First-principles data

When KC2Sb (P2_1/m, no. 11) is calculated with DFT (r2SCAN), the mean atomic volume is 25.5 Å^3/atom.

When AlMn4Cu7PbGe3Se16 (P1, no. 1) is calculated with DFT (r2SCAN), the ΔH_f is -0.49 eV atom⁻¹.

When AcRhSi3 (C2/m) is calculated with DFT (r2SCAN), the ΔH_f is -0.77 eV atom⁻¹.

When Bi2NiPd4Te4 (P3m1) is calculated with DFT (r2SCAN), the magnetic moment is 0.00 μ_B/atom.

When AlYCaO4 (Cmc2_1, no. 36) is calculated with hybrid DFT (HSE06), the ΔH_f is -3.31 eV atom⁻¹.

When InBiSe3(01-18) (R3m, no. 160) is calculated with DFT (r2SCAN), the specific surface energy is 0.26 J m⁻².

When CaNaCs2H5(114) (I4mm, no. 107) is calculated with r2SCAN+rVV10, the specific surface energy is 0.30 J m⁻².

We ran HSEsol on Mg16Cd7Sb2Te23 (P1) and found that its mean atomic volume is 33.3 Å^3/atom.

When RhB (P-6m2) is calculated with DFT (r2SCAN), the magnetic moment is 0.00 μ_B/atom.

We ran DFT (r2SCAN) on Sn4Al2Zr8NaN4 (Pm, no. 6) and found that its volumetric mass density is 5.97 g/cc, its decomposition energy ΔE_d (compound minus competing phases) is 130 meV atom⁻¹, its energy of cohesion is 5.53 eV atom⁻¹ and its DOS at E_F is 0.29 per eV per atom.

When Ni on the Cu site in TaCu3TeS3 (R3m, no. 160) is calculated with r2SCAN, against HSE06's band edges, the donor ionisation energy (E_C − E_D) is 2.10 eV, the dopant acceptor level above the VBM is 1.32 eV and the energy separation between the deepest defect level and the nearest band edge is 1.11 eV.

We ran DFT (r2SCAN) on Pt7Zr (Fm-3m, no. 225) and found that its mean atomic volume is 15.8 Å^3/atom.

When SrLi4Cs2Ge16Si8P24 (P4/m, no. 83) is calculated with hybrid DFT (HSE06), the theoretical E_g is 2.03 eV.

When LaO3 (Cmcm, no. 63) is calculated with DFT (r2SCAN), the ΔH_f is -2.30 eV atom⁻¹.

Experiment gives As2O3 (monoclinic, P21/c) a band gap of 4.0 eV. We ran hybrid DFT (HSE06) on As2O3 (Pccn, no. 56) and found that its theoretical E_g is 3.94 eV.

We ran r2SCAN+U on V3AuCu2O12 (C2/c, no. 15) and found that its magnetic moment is 0.00 μ_B/atom.